Simulation summary

Formula; Space group; Method; Remark; Energy relative to the composition-weighted average of Li2SnGeS4 and Li2SnGeSe4 in their Cm forms [meV per atom]
GeLi2SSe3Sn; Cm; PBEsol; doubtful: the cell and its end members may not have kept one structure; -1.152